compound & space group & system & method & remark & result \\
\hline
ordered Mg$_{0.5}$Hg$_{0.5}$Se & P3m1, no. 156 & Se$_{Hg}$ center & r²SCAN+rVV10 with HSE06 band edges & further charges may be stable & unpaired electrons (charge +2) 0.00; unpaired electrons (charge +1) 1; unpaired electrons (charge 0) 0.00 \\
PbTi3O7 & P21/m & Ti on Pb's site & r²SCAN with HSE06 band edges & further charges may be stable & unpaired electrons (charge +2) 0.00; unpaired electrons (charge +1) 1 \\
CdGaAsS & R3m & Ga vacancy & r²SCAN with HSE06 band edges & - & unpaired electrons (charge +3) 0.00; unpaired electrons (charge +1) 0.00; unpaired electrons (charge -2) 1; unpaired electrons (charge -3) 0.00 \\
bixbyite In$_2$O$_3$ & Ia-3, no. 206 & In-site vanadium, site 24d at 0.28 0 0.25 & r²SCAN with HSE06 band edges & further charges may be stable & unpaired electrons (charge +2) 0.00; unpaired electrons (charge +1) 1 \\